Task: estimate the PBEsol result for HfSn₂SiO₈ in Cmm2.
Answer: lattice parameter along the a axis 6.556 Å, b lattice parameter 6.570 Å and lattice constant c 6.173 Å

Task: estimate the PBEsol result for Y₂Sc₂InN₅ in I4/mmm.
Answer: modulus of rigidity (Hill average) 116.9 GPa, polycrystalline Young's modulus (Hill) 289.1 GPa, elastic stiffness c11 351.1 GPa, elastic stiffness c12 80.69 GPa and elastic stiffness c13 108.1 GPa

Q: What does r2SCAN give for a neutral Sr vacancy in Sr2CuO3 in Immm (30-atom cell) (remark: doubtful: the average over energy may be far from the value at the Fermi level itself, and can even change the other way)?
A: The DOS within ~0.4 eV of E_F is 0.127 states/eV per atom.

Task: estimate the PW91 result for a neutral vacancy on the Ti sublattice in HfTiN₂ in Pmmn (32-atom simulation cell).
Answer: DOS within ~0.4 eV of E_F 0.356 states/eV per atom

Q: What does HSE06@PBE give for a (112̄0)-oriented AlBN₂ surface in R3m (5.7 Å slab)?
A: The calculated direct gap E_g,dir is 4.128 eV.

Q: What does PBE give for a (010)-oriented Sn₂Ge₃SeTe₄ surface in Cm (8.5 Å slab) (remark: doubtful: the k-mesh, or the interpolation on it, may be too coarse)?
A: The calculated direct gap E_g,dir is 0.535 eV.

Q: What does r2SCAN give for Cl substituting for S in a sheet of MoS2 (12.5% Cl) (remark: doubtful)?
A: The vacuum work function is 4.14 eV.

Q: What does PBEsol give for a (101̄0)-oriented NiAs-type SnCu surface (14.2 Å slab) (remark: doubtful)?
A: The DOS within ~0.2 eV of E_F is 0.366 states/eV per atom.